CaFeSi2O6 (C2/c) by optB86b-vdW => Fe spin magnetic moment ms 3.40 Bohr magnetons